DFT results

With PBE+D3(BJ), we obtain for Pd3TeSe5 (space group P3m1) a density of states within about 0.2 eV of the Fermi energy of 0.433 states/eV per atom.
Calculations on BiTe (space group F-43m) with PBE+D3(BJ) yield a density of states within about 0.2 eV of the Fermi energy of 0.840 states/eV per atom, an average electron speed at the Fermi level of 6.073 10⁵ m/s and an energy relative to the P-3m1 phase of 506.3 meV/atom.
With DFT-LDA, we obtain for CrCoNi2B4 (space group Pm) (under biaxial strain of +1.5% in the (001) plane, other dimensions fixed) a density of states within about 0.2 eV of the Fermi energy of 0.503 states/eV per atom.
With DFT (PBE), we obtain for a sheet of NbS2 a density of states within about 0.2 eV of the Fermi energy of 0.623 states/eV per atom and an average in-plane Young's modulus of the sheet of 85.00 N/m.
Calculations on Pd4Al3Sn (space group R3) with SCAN yield a density of states within about 0.2 eV of the Fermi energy of 0.195 states/eV per atom.
Calculations on Fe2PtCo (space group Pmmm) with DFT (PBE) yield a density of states within about 0.2 eV of the Fermi energy of 1.049 states/eV per atom, an average electron speed at the Fermi level of 2.998 10⁵ m/s, a spin polarization near the Fermi level of -55.19 % and a largest on-site spin moment of 2.699 μB.
With r2SCAN+rVV10, we obtain for B4N2AsP (space group P1) (+2% uniaxial deformation along [001]) a density of states within about 0.2 eV of the Fermi energy of 0.138 states/eV per atom.
With DFT-LDA, we obtain for HfZrSe2Te2 (space group P2/m) (-2.4% uniaxial deformation along [001]) a density of states within about 0.2 eV of the Fermi energy of 0.171 states/eV per atom.
Calculations on MgCu2VO4 (space group P-6m2) (-1.5% biaxial strain in the (0001) plane) with AM05+U (remark: doubtful) yield a density of states within about 0.2 eV of the Fermi energy of 0.109 states/eV per atom.
With MS2, we obtain for NaIn (space group C2/m) a density of states within about 0.2 eV of the Fermi energy of 0.444 states/eV per atom.
With DFT (PBE), we obtain for ScTaB4 (space group Pmmm) ((001) plane strained biaxially by -0.5%) a density of states within about 0.2 eV of the Fermi energy of 0.114 states/eV per atom, an E_strained − E_unstrained of 0.964 meV/atom and an average in-plane stress (tensile positive) of -3.167 GPa.
Calculations on NbWS3Se (space group P3m1) with r2SCAN+rVV10 yield a density of states within about 0.2 eV of the Fermi energy of 0.437 states/eV per atom.
Calculations on CoPtSi2 (space group P21) (in the CoNiSi2 lattice) with DFT (PBEsol) yield a density of states within about 0.2 eV of the Fermi energy of 0.344 states/eV per atom.
With r2SCAN meta-GGA, we obtain for BaHgPb (space group C2/m) (+4.5% biaxial strain in the (001) plane, other dimensions held) (remark: doubtful) a density of states within about 0.2 eV of the Fermi energy of 0.235 states/eV per atom and an E_strained − E_unstrained of 28.61 meV/atom.
With DFT (PBEsol), we obtain for TiMoTe4 (space group P-6m2) ((0001) plane strained biaxially by +3%) a density of states within about 0.2 eV of the Fermi energy of 0.326 states/eV per atom.
With PBEsol+D3(BJ), we obtain for Au2Ga2SSe3 (space group P3m1) a density of states within about 0.2 eV of the Fermi energy of 0.344 states/eV per atom.
With DFT (PBE), we obtain for GaSn3 (space group Fm-3m) (at 1.5 GPa) a density of states within about 0.2 eV of the Fermi energy of 0.570 states/eV per atom.
With DFT-LDA, we obtain for B2 CoAl a density of states within about 0.2 eV of the Fermi energy of 0.426 states/eV per atom and an average electron speed at the Fermi level of 3.271 10⁵ m/s.
With SCAN, we obtain for Li2HfCoP2 (space group P-4m2) a density of states within about 0.2 eV of the Fermi energy of 0.241 states/eV per atom, a spin polarization near the Fermi level of -93.90 % and a largest on-site spin moment of 1.450 μB.
Calculations on ZnGeN2 (space group P-6m2) with DFT-LDA yield a density of states within about 0.2 eV of the Fermi energy of 0.388 states/eV per atom and an average electron speed at the Fermi level of 3.411 10⁵ m/s.
Calculations on InFeO3 (space group Pm-3m) with PBE+U yield a density of states within about 0.2 eV of the Fermi energy of 0.256 states/eV per atom, a spin polarization near the Fermi level of 32.35 % and a largest on-site spin moment of 4.052 μB.
With DFT-LDA, we obtain for Ti4CoAlN2 (space group P-6m2) (at 4.5 GPa) a density of states within about 0.2 eV of the Fermi energy of 0.719 states/eV per atom.
Calculations on VWN2 (space group P-6m2) with r2SCAN meta-GGA yield a density of states within about 0.2 eV of the Fermi energy of 0.475 states/eV per atom and an average electron speed at the Fermi level of 4.468 10⁵ m/s.
With DFT-LDA, we obtain for Pb2TaSnO6 (space group P4/mmm) a density of states within about 0.2 eV of the Fermi energy of 0.356 states/eV per atom.